Computed values

crystal	case	method	remark	average out-of-plane polar cation–anion displacement in the bulk [Å]
V(001)/P4mm-BaTiO3(001)/V(001) junction in short circuit	17 cation planes thick, ending in BaO, bcc V strained to fit the film, started as one domain, polarity named as it started	r2SCAN+rVV10	not checked against measurements	0.14
a shorted capacitor of tetragonal (P4mm) KNbO3 (001) between Ir-ended IrAl(001) electrodes	16 cation planes thick, ending in NbO2 below and KO above, CsCl-type IrAl strained to fit the film, abrupt single-domain model, polarized toward the top interface, reached by spontaneous reversal from the opposite polarity	r2SCAN+rVV10	not checked against measurements	0.14
wurtzite Al0.67Sc0.33N(0001) film sandwiched between two W(110) electrodes under short-circuit boundary conditions	8 cation planes thick, ordered alloy with zigzag chains of the rarer cation, bcc W strained to fit the film, abrupt single-domain model, with 2/3 N added for each outermost cation at its top interface, polarized away from the top interface	r2SCAN+rVV10	not checked against measurements	0.50
a shorted capacitor of tetragonal (P4mm) KNbO3 (001) between NbO2-ended SrNbO3(001) electrodes	17 cation planes thick, ending in KO, cubic perovskite SrNbO3 strained to fit the film, started as one domain, polarity named as it started	r2SCAN+rVV10	not checked against measurements	0.14